Zn8La4C4AsP3 in I4mm, no. 107 was studied in PBE, where its energy of mixing from Zn2LaCP and Zn2LaCAs in the P4mm structure equals 0.883 meV/atom.